First-principles data

r²SCAN+rVV10 predicts that a substrate-free ultrathin HfO$_2$ film (polar orthorhombic Pmn21 parent phase, (110) orientation, 5 cation layers) (-3% biaxially strained bare slab, indexed to a 3.4 × 5.1 × 3.8 Å cell) (remark: not checked against measurements) has a polar displacement at the film center normalized to the bulk value (along the bulk polar direction) of 107 %, a magnitude of the in-plane cation off-centering relative to the anions at the slab center of 0.240 Å and a magnitude of the out-of-plane cation–anion polar displacement at the film center of 0.000 Å. LAK + Boltzmann transport with a constant relaxation time gives milotaite (PdSbSe) (cell and coordinates from the r²SCAN meta-GGA) (remark: the same calculation in r2SCAN missed its lab check on Hall coefficients for a constant mean free path; the mean Hall coefficient's sign depends on the scattering that is assumed) an ordinary Hall coefficient R$_0$ in the weak-field limit at 295 K (negative for electron-like carriers) of -9.91 ×10⁻¹⁰ m³/C. transition-state theory on optB88-vdW//r²SCAN+rVV10 gives the reaction Ru(EtCp)2 → C14H17Ru* + H* (by C-H scission; Ru(EtCp)2 = bis(ethylcyclopentadienyl)ruthenium) at a full inhibitor layer of aniline (bound by aniline → C6H6N* + ½ H2; 2.0 per nm²) on clean (0001) facet of Co (surface cell area 1.47 nm², p = 10 Pa) (remark: not checked against measurements; assumes that the H is carried off; the inhibitors move aside, over an unknown barrier; with estimated vibrations) a log10 of net reaction events per site per second at 150 °C, disregarding competing reactions of -0.6, a log10 of net reaction events per site per second at 250 °C, disregarding competing reactions of -0.5 and a log10 of net reaction events per site per second at 350 °C, disregarding competing reactions of -0.6. harmonic transition-state theory on RPBE//rev-vdW-DF2 gives the reaction SiF3CH3* → CH3* + SiF3* on Si-terminated CoSi2(111) (remark: the reactant is unbound in this method, so this means little) a log10 of the forward rate coefficient in s⁻¹ at 200 °C of -14.1, a log10 of the forward rate coefficient in s⁻¹ at 300 °C of -9.6 and a log10 of the forward rate coefficient in s⁻¹ at 400 °C of -6.5. r²SCAN+rVV10 predicts that wurtzite AlN with La on 16.7% of the cation sites (stress-free, one quasi-random Al40La8N48 cell) has a longitudinal wave velocity along the c axis at constant electric displacement of 8.76 km s⁻¹. B3LYP-D4/C-PCM predicts that TS2 for B–O bond cleavage in B(OH)$_2$-OB(OH)$_2$ (B$_2$O$_3$ cluster model) by aqueous OH⁻ (3 further explicit waters, etchant at 1 mol/L, associative path; at this point: B-O breaks) has a B–O distance to the leaving group of 2.185 Å and an imaginary frequency magnitude of 174 cm⁻¹. HISS + one-dimensional multiphonon theory with HSE06 coupling predicts that a P atom occupying an O lattice site in monoclinic GaInO$_4$Zn (P2/m) (cation-ordered structure, O site coordinated by 2 Ga + 2 Zn (mean distance 2.03 Å), total magnetic moment 1 μB for q = +2 and 0 μB for q = +1) (remark: one charge is never the lowest (negative U); depends on where the coupling is taken; such values missed their lab check badly, and real capture can be far faster) has a direct multiphonon hole capture cross-section at 300 K, charge state +1 of 9e-20 cm². r²SCAN+rVV10 gives the reaction Cl* + SiMe3* → SiMe3Cl (ligand's removal by a reducing agent's fragment; following SiMe3Cl → SiMe3* + Cl*; the grafted Si is bonded to one Pt of the surface) on unpassivated Pt(111) surface (1.07 nm² simulation cell) (remark: not checked against measurements; its electronic state is in doubt) a forward reaction barrier, E$_a$,fwd of 1.50 eV and a ΔE‡_rev (adsorbed products) of 0.81 eV. scalar-relativistic r²SCAN predicts that the isolated neutral Mn–Ir diatomic system (unrestricted formalism, lowest electronic state obtained) has a N↑ − N↓ at 0.3 Å separation of 2, a N↑ − N↓ at 0.35 Å separation of 2, a N↑ − N↓ at 0.4 Å separation of 2, a N↑ − N↓ at 0.45 Å separation of 2, a N↑ − N↓ at 0.5 Å separation of 2 and a N↑ − N↓ at 0.6 Å separation of 4. rev-vdW-DF2//r²SCAN+rVV10 predicts that the reaction [C5H7O2]* + WCl5 → Cl* + [C5H7O2]WCl4* at a full inhibitor layer of acetylacetone (enol) (bound by Hacac → C5H7O2* + ½ H2; 2.7 per nm²) on bare W(110) (1.48 nm² cell) (remark: not checked against measurements; from a constrained structure, not a true saddle; the top may be a constrained point on the way into the layer) has a ΔE$_{TS}$ (vs. separated reactants) of 0.13 eV. r2SCAN gives an isolated [100] nanowire with a diameter of 0.64 nm, made of orthorhombic PtSi (Pnma) (12 atoms per unit cell, composition Pt$_6$Si$_6$, T = 300 K, transport along the wire axis) (remark: not checked against measurements; partly reconstructed from the ideal cut; gapped, so only thermal carriers conduct and the value is very unsure) a ballistic conductance of 0.0067 G₀, a Sharvin conductance per unit area of 0.0016 ×10¹⁵ S/m², a ballistic conductance per unit area relative to bulk of 0.0035 and a (σ/τ)/(σ/τ)_bulk at equal constant τ of 0.0007. HSE06 ΔSCF on r²SCAN geometries predicts that a Ga atom (with a share of the trapped electrons; neighbours O at 1.92, 1.97 and 1.98 Å; nearest metal Ga at 2.54 Å; 2.86 Å from the defect) at interstitial H (charge -1; as a hydroxyl; nearest metals Zn at 2.4 Å, Ga at 2.4 Å, Ga at 2.9 Å, Ga at 3.1 Å and Ga at 3.6 Å) in amorphous Ga-Zn-O with Ga:Zn = 5:1 (remark: not checked against measurements; a learned potential made the glass; metals trap two of the electrons, and in HSE06 such forms are almost never as stable as charge +1; includes a lasting rearrangement of the glass; without the cell's charged background, about 0.2 eV higher per unit of positive charge) has a Ga 2p core-level binding energy shift relative to the Ga average in the defect-free film of -1.05 eV. r2SCAN gives cubic Ag (Fm$\bar{3}$m) (under (111)[11$\bar{2}$] shear, all other stress components relaxed) a strain normal to the shear plane at 17.5% shear strain of 0.7 % and a strain normal to the shear plane at 21% shear strain of 0.8 %. HSE06 on r²SCAN geometries predicts that a Ga atom (neighbours O at 1.84, 1.86, 1.86 and 1.90 Å; nearest metal Ga at 3.04 Å; 5.3 Å from the defect) at an O vacancy holding one H (charge 0; as H on metal; the missing O was bonded to 3 Ga; nearest metals Ga at 1.8 Å, Ga at 1.8 Å, Ga at 2.4 Å, Ga at 3.4 Å and Ga at 3.5 Å) in amorphous In-Ga-O with In:Ga = 1:5 (remark: not checked against measurements; a learned potential made the glass; this method's Ga and In couplings were 30 to 70% too small in two measured radicals; the isotropic part lacks core polarization; this form is never the stable one in HSE06) has a ⁶⁹Ga isotropic hyperfine coupling constant of 90.0 MHz, a ⁶⁹Ga hyperfine tensor principal component with the smallest absolute value of 86.0 MHz, a ⁶⁹Ga hyperfine principal value (intermediate in magnitude) of 87.0 MHz and a largest-magnitude ⁶⁹Ga A-tensor principal component of 98.0 MHz. r2SCAN gives an O atom (bonded to 2 In, 1 Ga and 1 Zn; 2.89 Å from the defect) at an O vacancy holding two H (charge +2; as one H on metal and a hydroxyl; the missing O was bonded to 1 In, 1 Ga and 1 Zn; nearest metals Zn at 1.7 Å, Ga at 2.0 Å, In at 2.8 Å, Zn at 3.3 Å and Zn at 3.3 Å) in amorphous In-Ga-Zn-O (In:Ga:Zn = 5:1:6) (remark: such values missed their lab check; a learned potential made the glass) a ¹⁷O QCC (C_Q) of 3.24 MHz and an asymmetry parameter of the nuclear quadrupole interaction of 0.73. transition-state theory on rev-vdW-DF2//r²SCAN+rVV10 (no better than guessing on published processes) gives the initial uptake of methoxo(methyl)bis(methylcyclopentadienyl)hafnium after the inhibitor acetic acid (100 Pa; a full layer wherever it stays) on bare Cu(111) versus amorphous SiO2 with 4.1 OH per nm² (precursor at 10 Pa) (remark: this method missed its lab check on sticking probabilities; first steps on ideal surfaces, not a film's selectivity; one patch of a glass that a learned potential made; the limits are for a further step that takes 1 s or no time; the reference surface relaxed to a lower form; the slab has a lower form; this approach missed its lab check on selectivity; uptake on Cu(111) is rough; uptake on SiO2 may be too low) a lower bound on the uptake rate on Cu(111) relative to that on SiO$_2$ at 150 °C, as log10 of -15.9 and an upper estimate of log10 of the uptake rate on Cu(111) relative to SiO$_2$ at 150 °C of -14.5. r2SCAN predicts that a Zn atom (bonded to 4 O and 1 H; to 4 O without the defect; 1.96 Å from the defect) at interstitial H (charge -1; as H on metal; nearest metals Ga at 1.6 Å, Zn at 2.0 Å, Zn at 2.1 Å, Zn at 3.2 Å and Zn at 3.3 Å) in amorphous In-Ga-Zn-O (In:Ga:Zn = 1:3:6) (remark: not checked against measurements; a learned potential made the glass; usually not the lowest form at this charge; without the cell's charged background, about 0.2 eV higher per unit of positive charge; with the core hole its sign may differ) has an initial-state Zn 1s core-level shift (CLS) from the mean Zn binding energy in the defect-free film of 0.00 eV and an initial-state contribution to the Zn 1s binding energy shift, referenced to the same atom with no defect present of -0.06 eV. HSE06 on r²SCAN geometries predicts that the 4H polytype of SiC (P6₃mc) with nitrogen substituted for 2.78% of its silicon atoms (1.3×10²¹ dopants per cm³) (ordered array of neutral impurities on quasi-cubic (k) sites, 4 nearest-neighbor C, pure host's r2SCAN lattice, local symmetry C$_{1h}$, spin-orbit coupling neglected) (remark: not checked against measurements; another form is close in energy, and other methods may prefer it) has a shift upon doping of the lowest component of the split minority-spin CBM of -0.326 eV, a minority-spin spectral weight of the lowest CBM sublevel of 34 %, an energy of the second-lowest minority-spin CBM-derived level relative to the undoped CBM of 0.048 eV, a minority-spin spectral weight of the second-lowest level of the split conduction band edge of 27 %, a shift on doping of the third-lowest level into which the conduction band edge splits (minority spin) of 0.316 eV and a spectral weight of the third-lowest level into which the conduction band edge splits (minority spin) of 38 %. r²SCAN-D4//PBE0-D3(BJ) gives the gas-phase reaction ReCp(CO)2(PH3) → ReCp(CO)(PH3) + CO (remark: not checked against measurements; a ground state's spin is unsure) a bond dissociation enthalpy (BDE) at 298 K of 321.4 kJ/mol. optB88-vdW//rev-vdW-DF2 gives the reaction CH3NCH2* → CH3NCH* + H* on Si-terminated NbSi2(10-12) (remark: the same calculation in rev-vdW-DF2 missed its lab check) a reaction barrier measured from the adsorbed reactant of 0.71 eV and a saddle-point energy with respect to the gaseous reactant of -1.13 eV. r²SCAN+rVV10 gives the reaction O-H* + benzaldehyde → O-(benzaldehyde·H)* on OH-terminated amorphous SiO$_2$ (4.1 OH nm⁻²) (1.45 nm² periodic slab model) (remark: one patch of a glass that a learned potential made; the slab has a lower form) a Bader charge of the reacting H atom at the transition state of 0.64 e and a Bader charge of the reacting C atom at the transition state of 0.79 e. HSE06 gives a vanadium atom occupying a Sn lattice site in cassiterite (O$_2$Sn) (remark: this method missed its lab check) a most positive thermodynamically stable charge state of 1 e and a lowest thermodynamically stable charge state of -1 e. r²SCAN+rVV10//rev-vdW-DF2 gives SiH$_3$SiH$_2$* dissociation into SiH$_3$* and SiH$_2$* on Ni(111) (remark: the same calculation in rev-vdW-DF2 missed its lab check; the path may rise further; a lower path, on which other bonds change too, may exist; only an estimate, as no saddle converged; further bonds break past the saddle) a reaction barrier measured from the adsorbed reactant of 0.53 eV. r²SCAN-D4//PBE0-D3(BJ) gives the gas-phase reaction Zr(CH3)2Cp2 → Zr(CH3)2Cp + Cp (remark: not checked against measurements) a 298 K enthalpy of reaction of 407.7 kJ/mol. PBE0-D3(BJ)//ωB97X-D3(BJ) predicts that the Ir(CO)$_3$⁻ + Br dissociation channel of electron attachment to an isolated IrBr(CO)$_3$ molecule (remark: not checked against measurements) has a 0 K thermochemical limit for the reaction of 0.89 eV. CCSD(T) with measured sublimation enthalpies gives the reaction Rh(CH2CHCHCH2)Cp(g) + 9 (CH3)2NNH2(g) → Rh(s) + 9 CH3NCH2(g) + 9 HCN(g) + 29/2 H2(g) a ΔH_298K for the reaction of 9.42 eV. harmonic transition-state theory on optB88-vdW//rev-vdW-DF2 predicts that the reaction MoOCl3* → MoCl3* + O* on Mo(321) (remark: the same calculation in rev-vdW-DF2 missed its lab check on barriers; it probably has a faster way to split; a reactant or product has no intact minimum; further bonds break past the saddle) has a log10 of the forward rate coefficient in s⁻¹ at 200 °C of 8.3, a log10 of the forward rate coefficient in s⁻¹ at 300 °C of 9.2, a log10 of the forward rate coefficient in s⁻¹ at 400 °C of 9.9 and a log₁₀ of the surface reaction probability per collision from the gas phase at 300 °C of 0.0. r²SCAN+rVV10 gives (Al, Ta) co-doped rutile TiO$_2$ with 1 Al and 1 Ta on Ti sites in 16 formula units (lowest arrangement found, stress-free, space group Fmmm, the ideal rutile cell's axes a ≤ b) (remark: not checked against measurements) a lattice constant a of 4.581 Å, a cell length b of 4.581 Å, a c-axis lattice constant of 2.951 Å, a volume per formula unit of 30.97 Å3 and a max(abs(α − 90°), abs(β − 90°), abs(γ − 90°)) of 0.1 degrees. r²SCAN-D4/SMD//B3LYP-D4 with no outer waters gives the aqueous conversion of [TaO(C3H2O4)(OH)2(H2O)]⁻ (distorted octahedral, singlet, ligand bound by 2 carboxyl O) to [TaO(C3H2O4)(OH)2]⁻ (square pyramidal, singlet, ligand bound by 2 carboxyl O) (balanced by liquid water; ligand, in any protonation state: malonate) (remark: not checked against measurements) a ΔG⦵ at 25 °C of 12.9 kJ/mol. r²SCAN+rVV10 predicts that TiO$_2$ (rutile) ((101) film at +2% biaxial strain, space group P1, the ideal rutile cell's axes) (remark: not checked against measurements; its symmetry isn't settled; undoped rutile TiO2 comes out much too soft) has a mean polar displacement Δ_Ti along a of 0.001 Å, an avg. Ti polar shift ∥ b of 0.000 Å, a polar displacement parallel to c averaged over titanium sites of 0.000 Å and a point-charge polarization with formal ionic charges of 0.2 μC/cm2. ωB97M-V/C-PCM//B3LYP-D4 gives Si–Si bond rupture in aqueous medium with HF$_2$⁻ as the etching species (silicon represented by the cluster SiH$_2$(OH)–SiF$_3$) (3 added explicit waters, c(etchant) = 1 mol/L, along the associative path) (remark: this method missed its lab check) a relative Gibbs energy of IM3 at 25 °C (bond broken, new group bound to the center, separated reactants = 0) of 1.4 kJ/mol and a Gibbs free energy of the product complex relative to the separated reactants at 25 °C of -121.4 kJ/mol. ωB97X-D3(BJ) gives gaseous MoCpCl(CO)3⁻ (doublet, anion of: tricarbonylchloro(cyclopentadienyl)molybdenum) a charge on the Mo atom from Hirshfeld population analysis (HPA) of 0.35 e, a Hirshfeld (stockholder) charge of coordinated cyclopentadienyl of -0.29 e, a charge on the Cl atom from Hirshfeld population analysis (HPA) of -0.47 e, a lowest Hirshfeld charge on any carbonyl ligand of -0.24 e, a most positive Hirshfeld charge on a single CO ligand of -0.17 e and an integrated spin density on the Mo atom (Hirshfeld partitioning) of 0.37.